## LaSc3O6 (space group R-3)
MACE-MPA-0 (machine-learned potential) results
E_f: -3.54 eV per atom